We ran DFT (PBE) on Cd2ZnTe3 in P3m1 (-1.2% (0001) biaxial strain) and found that its total energy per atom referenced to zero strain is 2.444 meV atom⁻¹ and its average in-plane stress (σ_xx + σ_yy)/2 (tensile > 0) is -0.863 GPa.
When cristobalite-type boron arsenate (+1% strain applied along the [110] axis) is calculated with DFT (PBE) (remark: without LO-TO splitting), the highest Γ-point phonon frequency is 925 1/cm.